Calculated properties

We ran r2SCAN meta-GGA on NiMn2Cr2Se6 (R-3) and found that its E_f is -0.77 eV/atom.

When SbPO4 (P21/m) is calculated with r2SCAN+U, the E_f is -2.12 eV/atom.

When RbSrCaCl5 (P21/c) is calculated with r2SCAN+rVV10, the E_f is -2.74 eV/atom.

When L12 YIn3 (no spin) is calculated with r2SCAN meta-GGA, the E_f is -0.53 eV/atom.

We ran r2SCAN+U on DyMnO3 (Pnma) and found that its E_f is -3.07 eV/atom.

We ran r2SCAN meta-GGA on ordered Rb0.5Li0.5NO3 (C2) and found that its E_f is -1.02 eV/atom.

When MnO (I-4m2) is calculated with DFT (PBE), the E_f is -1.38 eV/atom. When MnO (cubic, Fm-3m) is measured, the formation enthalpy is -385.1 kJ/mol (298 K).

When MgCoFe4O8 (F-43m) is calculated with r2SCAN+U, the E_f is -1.83 eV/atom.

We ran DFT (PBE) on CsY(SeO3)2 (P63mc) and found that its E_f is -1.77 eV/atom.

When Co3RuS8 (R-3) is calculated with r2SCAN meta-GGA, the E_f is -0.51 eV/atom.

When TmPtGa (P-62m) is calculated with DFT (PBE), the E_f is -1.10 eV/atom.

When YAuZn (Imm2) is calculated with r2SCAN meta-GGA, the E_f is -0.73 eV/atom.

We ran r2SCAN meta-GGA on TiCrH4 (P4/mmm) (no spin) and found that its E_f is -0.20 eV/atom.

When MnReI2Cl4 (C2) is calculated with r2SCAN+U, the E_f is -0.88 eV/atom.

When NiAl2 (Pnma) is calculated with r2SCAN meta-GGA, the E_f is -0.47 eV/atom.

When PbO2 (P42/nmc) is calculated with DFT (PBE), the E_f is -0.74 eV/atom. Experimentally, PbO2 (tetragonal, P42/mnm) has a formation enthalpy of -277.4 kJ/mol (298 K).

We ran r2SCAN+rVV10 on KFe2S4 (I4/m) and found that its E_f is -0.71 eV/atom.

When hexagonal MoP is calculated with DFT (PBE), the E_f is -0.69 eV/atom.

We ran DFT (PBE) on Sc2Zr3AgSb3 (P63/mcm) and found that its E_f is -0.64 eV/atom.

When NaEuSnBi (Amm2) is calculated with r2SCAN meta-GGA, the E_f is -0.55 eV/atom.

When Ag2ZnMnO4 (P2/m) is calculated with r2SCAN meta-GGA, the E_f is -1.26 eV/atom.

When WB3P5 (R3m) is calculated with r2SCAN meta-GGA, the E_f is -0.43 eV/atom.

When Rb2PtS2 (Immm) is calculated with HSEsol, the E_f is -1.08 eV/atom.

When BaAl2O4 (R3) is calculated with r2SCAN meta-GGA, the E_f is -3.26 eV/atom. As measured, BaAl2O4 (P63) has a formation enthalpy of -557.88 kcal/mol (298 K).